DFT-HSE06 gives CsSmMnBr₆ [P312, no. 149] (remark: 4f moments left out) a sizes of the largest moments within atomic spheres (Mn) of 4.57 μB.

DFT-HSE06 predicts that ZnAlVO₄ [Imma, no. 74] has a sizes of the largest moments within atomic spheres (V) of 1.54 μB.

DFT-HSE06 gives AcFe₂Cl₈ [P1̄, no. 2] a sizes of the largest moments within atomic spheres (Fe) of 3.94 μB and a sizes of the largest moments within atomic spheres (Cl) of 0.15 μB.

DFT-HSE06 gives K₂CoNpO₆ [I4/mmm, no. 139] a sizes of the largest moments within atomic spheres (Co) of 1.73 μB.

DFT-HSE06 predicts that HgNb₂Te₄ [P3m1, no. 156] has a sizes of the largest moments within atomic spheres (Nb) of 0.69 μB.

DFT-HSE06 predicts that Na2AgMnCl6 [P1] has a sizes of the largest moments within atomic spheres (Mn) of 4.21 μB and a sizes of the largest moments within atomic spheres (Ag) of 0.23 μB.

DFT-HSE06 gives Sr6Co5O15 [C2] a sizes of the largest moments within atomic spheres (Co) of 1.00 μB.

DFT-HSE06 gives K₄UNb₃O₁₂ [Im3̄m, no. 229] a sizes of the largest moments within atomic spheres (U) of 0.87 μB.